Computed values

Formula	Case	Functional	Remark	log10 of the elementary-step rate per free surface site in s⁻¹ from the gas at p = 1 Torr and T = 25 °C	log10 of the elementary-step rate per free surface site in s⁻¹ from the gas at p = 1 Torr and T = 250 °C	log10 of the elementary-step rate per free surface site in s⁻¹ from the gas at p = 1 Torr and T = 600 °C
pristine (110) facet of rutile-phase GeO2	etch step CF4(g) → CF3 (on 1 O) + F (on 1 Ge) (CF4 breaking its C-F bond), 1.07 nm² cell	transition-state theory on RPBE//r²SCAN+rVV10	not checked against measurements; sensitive to the slab's thickness	-38.6	-21.2	-11.7